Computed values

rev-vdW-DF2 run on elementary step MoO2I2* → MoO2I* + I* on O-covered Mo(110) with 10.7 preadsorbed O atoms per nm², 1.12 nm² surface supercell (remark: this method missed its lab check on clean surfaces' barriers; the layer rearranges into a higher form than its reference, and a lower one may exist; it may split as it lands; the layer has a lower arrangement that the search missed; the barrier may be far too high, as the path may not begin at the reactant's lowest pose; no saddle was found on the path) finished: activation energy along the proposed path, from the adsorbed reactant = 0.42 eV
optB88-vdW//rev-vdW-DF2 run on the reaction Co(Me-amd)2* → Co(Me-amd)* + Me-amd* on Si-terminated CoSi2(111), Me-amd: N,N'-dimethylacetamidinate (remark: the same calculation in rev-vdW-DF2 missed its lab check; no saddle, as the path falls straight to the products) finished: activation energy along the proposed path, from the adsorbed reactant = 0.10 eV, E_max of the proposed path vs. gas-phase reactant = -3.98 eV
r2SCAN+rVV10//rev-vdW-DF2 run on loss of one Cl atom from adsorbed AlCl3 to the Ru(0001) surface, leaving AlCl2* and Cl* (remark: the same calculation in rev-vdW-DF2 missed its lab check; it probably has a faster way to split; no saddle, as the path falls straight to the products; the top lies below the separated reactants or products) finished: activation energy along the proposed path, from the adsorbed reactant = -0.05 eV, E_max of the proposed path vs. gas-phase reactant = -2.73 eV
r2SCAN+rVV10//rev-vdW-DF2 run on SiHF* dissociation to SiF* + H* over the hexagonal MoSi2(10-11) surface with Si termination (remark: the same calculation in rev-vdW-DF2 missed its lab check; an earlier saddle may be higher; no saddle was found on the path) finished: activation energy along the proposed path, from the adsorbed reactant = 0.06 eV
RPBE//rev-vdW-DF2 run on the reaction Al(C2H5)(Cp)* → Al(C2H5)* + (Cp)* on Al/Ni-terminated NiAl(110) (remark: no saddle was found on the path) finished: activation energy along the proposed path, from the adsorbed reactant = 0.43 eV
RPBE//rev-vdW-DF2 run on Ir(C2H4)(acac)(a) → Ir(C2H4)(a) + acac(a) on iridium(111), acac: acetylacetonate (remark: no saddle, and the path may rise further) finished: activation energy along the proposed path, from the adsorbed reactant = 0.09 eV
r2SCAN+rVV10//rev-vdW-DF2 run on the reaction RhF2* → RhF* + F* on Rh(111) (remark: the same calculation in rev-vdW-DF2 missed its lab check; no saddle, as the path falls straight to the products; the slab's lower magnetic state isn't used) finished: activation energy along the proposed path, from the adsorbed reactant = 0.61 eV
rev-vdW-DF2 run on loss of one O atom from adsorbed WOBr3 to the W(110) surface, leaving WBr3* and O* (remark: this method missed its lab check; a bond is so stretched that an adsorbate may be little more than its pieces; the barrier may be far too high, as the path may not begin at the reactant's lowest pose; no saddle, as the path falls straight to the products; a reactant or product has no intact minimum; further bonds break past the saddle) finished: activation energy along the proposed path, from the adsorbed reactant = 0.44 eV